Calculations on orthorhombic SnO2 (space group Pbcn, no. 60) (using the TiO2 cell parameters) with PBE yield a mean nearest-neighbor separation of 1.960 Å and a mean distance d_avg of the 6 nearest atoms from the Sn site of 2.005 Å.
Calculations on Cu2SeSO8 (space group Amm2) with HSE06 yield a largest on-site spin moment of 0.814 μ_B.